Calculated properties

* gaseous SnMe(NMe2)3, name: tris(dimethylamido)(methyl)tin: binary-encounter-Bethe (BEB) theory on G0W0 levels//ωB97X-D3(BJ) (remark: not checked against measurements) total electron-impact ionization cross section at 8 eV 0.0422 Å², total electron-impact ionization cross section at 10 eV 1.04 Å², total electron-impact ionization cross section at 12 eV 2.37 Å², total electron-impact ionization cross section at 15 eV 5.53 Å², total electron-impact ionization cross section at 20 eV 13.1 Å², total electron-impact ionization cross section at 30 eV 23.9 Å²